Computed values

[PET-MAD-S 1.6 (machine-learned potential)] Ti2WGe6 in C222: incompressibility = 128 GPa
[DFT (PBEsol)] ordered TaNSe0.5S0.5 in P4mm: incompressibility = 210 GPa
[DFT (PBE)] CrZrHfN3 in I4mm: incompressibility = 226 GPa
[PET-MAD-S 1.6 (machine-learned potential)] Au4ZrLu in C2/m: incompressibility = 119 GPa